Calculated properties

| crystal | system | functional | remark | result |
|---|---|---|---|---|
| oxidation of the Si-Si bond in the silicon cluster model Si(SiH3)(OH)2-SiH3 by aqueous H2O2/NH3 | 3 further explicit waters, etchant at 1 mol/L, its parts already together, multistep oxidation | ωB97M-V/SMD//B3LYP-D4 | this method missed its lab check; the change with temperature is unreliable | free energy of activation ΔG_act (80 °C, max. rise from reactants or any prior minimum) 61.8 kJ mol⁻¹; common logarithm of the transition-state theory (TST) rate per bond per second with 1 molar pre-associated etchant at 80 °C 3.7 |
| H3O⁺-assisted hydrolysis of Si(OSiH3)(OH)2–OSiH3 (a cluster mimicking SiO2) at the Si–O bond in water | 3 further explicit waters, etchant at 1 mol/L, associative path | ωB97M-V/SMD//B3LYP-D4 | this method missed its lab check; the change with temperature is unreliable; probably too high, as the hydronium must stay beside the bond | free energy of activation ΔG_act (80 °C, max. rise from reactants or any prior minimum) 98.9 kJ mol⁻¹; log10(k_Eyring/s⁻¹) per bond at 80 °C with 1 mol/L etchant -1.8; free energy of activation ΔG_act (160 °C, max. rise from reactants or any prior minimum) 116.1 kJ mol⁻¹; log10(k_Eyring/s⁻¹) per bond at 160 °C with 1 mol/L etchant -1.0 |
| aqueous hydrolysis of the silicon–nitrogen bond by H2O in silicon nitride modeled as the Si(NHSiH3)(NH2)2-NH2 cluster | 3 further explicit waters, in pure water, associative path | ωB97M-V/SMD//B3LYP-D4 | this method missed its lab check; the change with temperature is unreliable; ωB97M-V's Si-N barriers are far below those from measured etch rates | free energy of activation ΔG_act (80 °C, max. rise from reactants or any prior minimum) 87.1 kJ mol⁻¹; log10 of the Eyring rate constant per bond (s⁻¹) in pure water at 80 °C 0.0; free energy of activation ΔG_act (160 °C, max. rise from reactants or any prior minimum) 100.7 kJ mol⁻¹; log10 of the Eyring rate constant per bond (s⁻¹) in pure water at 160 °C 0.8 |
| aqueous Ge-H hydrolysis of the SiGe model cluster Ge(SiH3)F2-H by H2O | 3 further explicit waters, in pure water, associative path | ωB97M-V/SMD//B3LYP-D4 | this method missed its lab check; the change with temperature is unreliable; ωB97M-V's barriers for Ge and SiGe are far above those from measured etch rates | free energy of activation ΔG_act (80 °C, max. rise from reactants or any prior minimum) 127.5 kJ mol⁻¹; log10 of the Eyring rate constant per bond (s⁻¹) in pure water at 80 °C -6.0; free energy of activation ΔG_act (160 °C, max. rise from reactants or any prior minimum) 140.0 kJ mol⁻¹; log10 of the Eyring rate constant per bond (s⁻¹) in pure water at 160 °C -3.9 |
| the aqueous oxidation of the Si-Si bond of SiH(SiH3)F-SiH3 (a cluster model of silicon) by peracetic acid | 3 further explicit waters, etchant at 1 mol/L, multistep oxidation | ωB97M-V/SMD//B3LYP-D4 | this method missed its lab check; the change with temperature is unreliable | free energy of activation ΔG_act (80 °C, max. rise from reactants or any prior minimum) 87.0 kJ mol⁻¹; log10(k_Eyring/s⁻¹) per bond at 80 °C with 1 mol/L etchant 0.0 |
| the aqueous cleavage of the Zn-O bond of Zn(OH)(H2O)2-OIn(OH)2(H2O) (a cluster model of an oxide of In, Ga, Zn or Sn, such as IGZO or ITO) by water | 3 further explicit waters, in pure water, hydrolysis | ωB97M-V/SMD//B3LYP-D4 | this method missed its lab check; the change with temperature is unreliable; the metal has fewer neighbors than in many solids, so may react far more easily than its film; the metal may hold too few waters; ωB97M-V's barriers on metals are below measured ones; forms with a further bridge, which can be much lower, were left out | free energy of activation ΔG_act (80 °C, max. rise from reactants or any prior minimum) 38.4 kJ mol⁻¹; log10 of the Eyring rate constant per bond (s⁻¹) in pure water at 80 °C 7.2; free energy of activation ΔG_act (160 °C, max. rise from reactants or any prior minimum) 53.2 kJ mol⁻¹; log10 of the Eyring rate constant per bond (s⁻¹) in pure water at 160 °C 6.5 |
| aqueous cleavage of the Si-O bond of Si(OSiH3)2(SiH3)-OSiH3 (a cluster model of silicon's native oxide) by water (helped by H3PO4) | 3 further explicit waters, etchant at 1 mol/L, direct path with no adduct | ωB97M-V/SMD//B3LYP-D4 | this method missed its lab check; the change with temperature is unreliable | free energy of activation ΔG_act (80 °C, max. rise from reactants or any prior minimum) 109.5 kJ mol⁻¹; log10(k_Eyring/s⁻¹) per bond at 80 °C with 1 mol/L etchant -3.3; free energy of activation ΔG_act (160 °C, max. rise from reactants or any prior minimum) 127.8 kJ mol⁻¹; log10(k_Eyring/s⁻¹) per bond at 160 °C with 1 mol/L etchant -2.5 |
| aqueous-phase H2O2 oxidation of the Ge-Ge bond in a Ge(SiH3)2(OH)-GeH3 cluster representing SiGe | 3 further explicit waters, etchant at 1 mol/L, one-step oxidation | ωB97M-V/SMD//B3LYP-D4 | this method missed its lab check; the change with temperature is unreliable; B3LYP-D4 and ωB97M-V disagree, so the saddle may be misplaced; probably too high, as this functional overestimates saddles with a long O-O bond; ωB97M-V's barriers for Ge and SiGe are far above those from measured etch rates | free energy of activation ΔG_act (80 °C, max. rise from reactants or any prior minimum) 174.2 kJ mol⁻¹; log10(k_Eyring/s⁻¹) per bond at 80 °C with 1 mol/L etchant -12.9 |
| F⁻ attack on B(OH)2–OSi(OH)3 with B–O bond rupture in water (molecular model of borosilicate glass) | 3 further explicit waters, etchant at 1 mol/L, associative path | ωB97M-V/SMD//B3LYP-D4 | this method missed its lab check; the change with temperature is unreliable | free energy of activation ΔG_act (80 °C, max. rise from reactants or any prior minimum) 75.1 kJ mol⁻¹; log10(k_Eyring/s⁻¹) per bond at 80 °C with 1 mol/L etchant 1.8 |
| Si–O scission (cluster: Si(CH3)2(OH)-OSiH3, model for: low-k OSG, etchant: aq. HF2⁻) | 3 further explicit waters, etchant at 1 mol/L, associative path | ωB97M-V/SMD//B3LYP-D4 | this method missed its lab check; the change with temperature is unreliable | free energy of activation ΔG_act (80 °C, max. rise from reactants or any prior minimum) 80.4 kJ mol⁻¹; log10(k_Eyring/s⁻¹) per bond at 80 °C with 1 mol/L etchant 1.0 |
| the aqueous cleavage of the In-N bond of In(OH)2(H2O)-NH2 (a cluster model of InN) by HCl | 3 further explicit waters, etchant at 1 mol/L, its parts already together, a path on which the metal first binds the new group | ωB97M-V/SMD//B3LYP-D4 | this method missed its lab check; the change with temperature is unreliable; the metal has fewer neighbors than in many solids, so may react far more easily than its film; the metal may hold too few waters; ωB97M-V's barriers on metals are below measured ones | free energy of activation ΔG_act (80 °C, max. rise from reactants or any prior minimum) 48.0 kJ mol⁻¹; common logarithm of the transition-state theory (TST) rate per bond per second with 1 molar pre-associated etchant at 80 °C 5.8 |
| H3O⁺-assisted hydrolysis of Si(CH3)(NH2)2–NHSiH3 (a cluster mimicking SiCN) at the Si–N bond in water | 3 further explicit waters, etchant at 1 mol/L, associative path | ωB97M-V/SMD//B3LYP-D4 | this method missed its lab check; the change with temperature is unreliable; probably overstates the barrier, as another protonated group would leave first; ωB97M-V's Si-N barriers are far below those from measured etch rates | Gibbs free energy barrier at 80 °C (largest rise from the reactants or any preceding minimum, including off-path minima) 74.6 kJ mol⁻¹; log10(k_Eyring/s⁻¹) per bond at 80 °C with 1 mol/L etchant 1.8; Gibbs free energy barrier at 160 °C (largest rise from the reactants or any preceding minimum, including off-path minima) 77.3 kJ mol⁻¹; log10(k_Eyring/s⁻¹) per bond at 160 °C with 1 mol/L etchant 3.6 |
| the aqueous oxidation of the Si-Si bond of SiF-Si under the dimer of a nine-atom cage cut from Si(100) and capped with H (a cluster model of silicon) by H2O2 | 3 further explicit waters, etchant at 1 mol/L, multistep oxidation | ωB97M-V/SMD//B3LYP-D4 | this method missed its lab check; the change with temperature is unreliable | free energy of activation ΔG_act (80 °C, max. rise from reactants or any prior minimum) 96.0 kJ mol⁻¹; log10(k_Eyring/s⁻¹) per bond at 80 °C with 1 mol/L etchant -1.3 |
| Si-O bond-breaking step in wet etching of a silylated oxide or low-k film by aqueous H2F3⁻ (cluster model Si(CH3)3-OSi(OH)3) | 3 further explicit waters, etchant at 1 mol/L, direct path with no adduct | ωB97M-V/SMD//B3LYP-D4 | this method missed its lab check; the change with temperature is unreliable | free energy of activation ΔG_act (80 °C, max. rise from reactants or any prior minimum) 86.8 kJ mol⁻¹; log10(k_Eyring/s⁻¹) per bond at 80 °C with 1 mol/L etchant 0.0 |
| the aqueous oxidation of the Ge-Si bond of GeH2(SiH3)-SiH3 (a cluster model of SiGe) by H2O2 with NH3 | 3 further explicit waters, etchant at 1 mol/L, its parts already together, multistep oxidation | ωB97M-V/SMD//B3LYP-D4 | this method missed its lab check; the change with temperature is unreliable; the vibrations don't confirm a saddle; ωB97M-V's barriers for Ge and SiGe are far above those from measured etch rates | free energy of activation ΔG_act (80 °C, max. rise from reactants or any prior minimum) 87.4 kJ mol⁻¹; common logarithm of the transition-state theory (TST) rate per bond per second with 1 molar pre-associated etchant at 80 °C -0.1 |
| aqueous cleavage of the Hf-O bond of Hf(OH)3-OZr(OH)3 (a cluster model of doped or mixed HfO2) by acid hydrolysis with H3O⁺ | 3 further explicit waters, etchant at 1 mol/L, hydrolysis | ωB97M-V/SMD//B3LYP-D4 | this method missed its lab check; the change with temperature is unreliable; the metal has fewer neighbors than in many solids, so may react far more easily than its film; the metal may hold too few waters; ωB97M-V's barriers on metals are below measured ones; forms with a further bridge, which can be much lower, were left out | free energy of activation ΔG_act (80 °C, max. rise from reactants or any prior minimum) 61.0 kJ mol⁻¹; log10(k_Eyring/s⁻¹) per bond at 80 °C with 1 mol/L etchant 3.8; free energy of activation ΔG_act (160 °C, max. rise from reactants or any prior minimum) 62.7 kJ mol⁻¹; log10(k_Eyring/s⁻¹) per bond at 160 °C with 1 mol/L etchant 5.4 |